First-principles data

[r2SCAN+U] CoO₂₄P₆Sb₃ (P1, triclinic): theoretical energy gap = 1.97 eV
[r2SCAN+rVV10] C₁₃H₉BrN₄ (Cc, monoclinic): volume = 10.7 Å^3/atom